We ran TASK on NaSbS2 (R3m) and found that its hole mass (harmonic mean over directions) is 0.865 m_e.